Simulation summary

With r²SCAN, we obtain for LiNiRhCl6 (space group R3) (element: Li) an energy above rivals once emptied of Li of 25 meV per atom.

Calculations on Li₂Mn(SO₄)F₂ (space group P-1, triclinic) (element: Li) with r²SCAN+U yield an energy above rivals once emptied of Li of 141 meV per atom.

Calculations on high-temperature clinopyroxene LiCrSi₂O₆ (element: Li) with r²SCAN+U yield an energy above rivals once emptied of Li of 115 meV per atom.

With r²SCAN+U, we obtain for lithium manganese oxide (space group Imma, orthorhombic) (element: Li) an energy above rivals once emptied of Li of 67 meV per atom.

With r²SCAN+U, we obtain for lithium cobalt phosphate (space group Pna2₁, orthorhombic) (element: Li) an energy above rivals once emptied of Li of 68 meV per atom.

With r²SCAN+U, we obtain for Li₃Co₂(PO₄)(P₂O₇) (space group C2, monoclinic) (element: Li) an energy above rivals once emptied of Li of 89 meV per atom.

Calculations on LiCuVF₇ (space group C2, monoclinic) (element: Li) with r²SCAN+U yield an energy above rivals once emptied of Li of 107 meV per atom.

With r²SCAN, we obtain for Li₂Ni₃F₁₂ (space group R-3, rhombohedral) (element: Li) an energy above rivals once emptied of Li of 30 meV per atom.

Calculations on LiCoMnO₄ (space group Imma, orthorhombic) (element: Li) with r²SCAN+U yield an energy above rivals once emptied of Li of 152 meV per atom.

Calculations on Li₂Co₂(SO₄)₃ (space group C2, monoclinic) (element: Li) with r²SCAN+U yield an energy above rivals once emptied of Li of 47 meV per atom.

With r²SCAN+U, we obtain for LiAlCr₄O₈ (space group F-43m, cubic) (element: Li) an energy above rivals once emptied of Li of 99 meV per atom.

With r²SCAN+U, we obtain for layered lithium chromium oxide (element: Li) an energy above rivals once emptied of Li of 241 meV per atom.